La2NaSbO6 (P2_1/c), Na self-interstitial (Na(i)) by r2SCAN → Eb of one added Na atom -1.98 eV, single-Na insertion potential -1.98 V, change in cell volume induced by one extra sodium atom 30.6 Å^3, Δμ_tot of the cell upon incorporation of a single Na atom 0.00 Bohr magnetons